Calculated properties

At the PET-OMAD-S+D3(BJ) (machine-learned potential) level, trigonal selenium (space group No. 152) (-1% biaxial strain in the (0001) plane) (remark: doubtful: it relaxed to a cell whose proportions differ from the given one's by over 8%) shows an E_strain of 0.687 meV per atom and a mean in-plane stress (negative in compression) of -0.496 GPa.
According to MACE-MPA-0 (machine-learned potential), rhombohedral Sc2NO (space group No. 166) has a formation energy from the elements of -2.64 eV/atom.
At the HSE06 level, SrMg2Sb2 (space group I4/mmm) (on the lattice of SrMg2Bi2) shows a computed band-gap energy of 0.79 eV.
According to PBEsol, monoclinic K2InBr5 (space group No. 5) (remark: without LO-TO splitting) has a highest Γ-point phonon frequency of 211 cm⁻¹.